pristine (101) facet of anatase TiO2, etch step *TiF3 + HF(g) → *TiF3-F + H (on 1 O) (HF splitting its H-F bond; once the site has reacted with 3 HF), 1.16 nm² surface cell / transition-state theory on HSE06-D3(BJ)//r2SCAN+rVV10 (remark: not checked against measurements; a lower path may exist) / log10 of the rate per vacant site in s⁻¹ for barrier crossing from the gas phase, 1 Torr and 250 °C 2.7 / log10 of the rate per vacant site in s⁻¹ for barrier crossing from the gas phase, 1 Torr and 600 °C 2.8 / log10 of the rate coefficient in s⁻¹ for crossing the activation barrier from the adsorbed state, 25 °C -1.4 / log10 of the rate coefficient in s⁻¹ for crossing the activation barrier from the adsorbed state, 250 °C 5.1 / log10 of the rate coefficient in s⁻¹ for crossing the activation barrier from the adsorbed state, 600 °C 8.5
hcp Ru(0001) / 1 atomic plane of bcc Ta(110) / hcp Ru(0001) junction, lowest layer named first, shared in-plane supercell holding 11:9:11 surface cells, peak strain 0.1%, angle between close-packed rows across the lower interface 5°, across the upper 5° / r2SCAN + Landauer transport (remark: this method missed its lab check on sharp joins of pure metals; an idealized interface) / ASR (area-specific resistance) 0.738 fΩ m² / mean reflection coefficient for electrons 55.5 % / ballistic Landauer conductance per unit area 0.7516 ×10¹⁵ S/m²